First-principles data

reaction Al(CH3CH(CH2)CH3)* → Al* + CH3CH(CH2)CH3* on Al-terminated D023-ZrAl3(110) by optB88-vdW//rev-vdW-DF2 (remark: this method puts whole depositions too far uphill) -> ΔE of reaction with adsorbates at infinite separation 0.05 eV
cleavage of hydrogen from surface-bound CH3CH2CH2CH3, with CH3CH2CH2CH2 and H both staying adsorbed, on Ni2Al3(10-11) terminated by aluminum by RPBE//rev-vdW-DF2 (remark: not checked against measurements) -> ΔE of reaction with adsorbates at infinite separation -0.20 eV